{"formula": "one-atom-thick Zn film lattice-matched to Cu(100)", "xc": "r2SCAN+rVV10", "remark": "the added element's arrangement is assumed", "d-band centre of top-layer Zn with respect to EF [eV]": -7.67}